| Compound | Space group | Method | Result |
|---|---|---|---|
| Ir2 Rh1 V1 | P4/mmm | BEEF-vdW | K$_{0}$ 286 GPa |
| ScIrPtSn | I-4m2 | r2SCAN meta-GGA | ΔH$_{f}$ -0.83 eV/atom |